Crystal  Symmetry  System  Method  Result
cubic Sr₂YFeO₆  Fm-3m, cubic  -  vdW-DF2  G_VRH 51.03 GPa; VRH-averaged elastic modulus E 135.4 GPa; C11 212.5 GPa; C12 89.26 GPa; C44 44.96 GPa; largest on-site spin moment 2.315 μB
cubic Y₄Ir₇Ge₆  Im-3m, cubic  -  PET-OMAD-S (machine-learned potential)  G_VRH 94.96 GPa; VRH-averaged elastic modulus E 239.7 GPa; C11 279.5 GPa; C12 111.7 GPa; C44 103.2 GPa; isotropic Poisson ratio (VRH) 0.262
monoclinic CdN₃  P2₁/c, monoclinic  -  PET-OMat-S+D3(BJ) (machine-learned potential)  G_VRH 19.34 GPa; VRH-averaged elastic modulus E 50.32 GPa; isotropic Poisson ratio (VRH) 0.301
TaRu2Ni3Al4  P4mm  -  SevenNet-0 (machine-learned potential)  G_VRH 49.61 GPa; VRH-averaged elastic modulus E 137.1 GPa; C11 238.8 GPa; C12 176.7 GPa; C13 166.3 GPa; C33 248.9 GPa
monoclinic Pb₂HgS₂Te  Cm, monoclinic  -  PET-MAD-S 1.6 (machine-learned potential)  G_VRH 10.03 GPa; VRH-averaged elastic modulus E 25.91 GPa; isotropic Poisson ratio (VRH) 0.292; polycrystalline longitudinal sound velocity 2.156 km/s; isotropic aggregate VS 1.169 km/s; θD from elastic constants 124.4 K
monoclinic Bi₂GaS₄I  C2/m, monoclinic  -  PET-MAD-S 1.6 (machine-learned potential)  G_VRH 19.38 GPa; VRH-averaged elastic modulus E 48.30 GPa; isotropic Poisson ratio (VRH) 0.246; polycrystalline longitudinal sound velocity 3.151 km/s; isotropic aggregate VS 1.828 km/s; θD from elastic constants 202.3 K
N  P21  at 4 GPa  optB88-vdW  G_VRH 5.80 GPa; VRH-averaged elastic modulus E 16.30 GPa; isotropic Poisson ratio (VRH) 0.404
tetragonal Sc₂MnRuCo₄C₂  I4/mmm, tetragonal  -  PET-OMat-S (machine-learned potential)  G_VRH 105.8 GPa; VRH-averaged elastic modulus E 268.3 GPa; C11 309.1 GPa; C12 147.5 GPa; C13 100.2 GPa; C33 423.3 GPa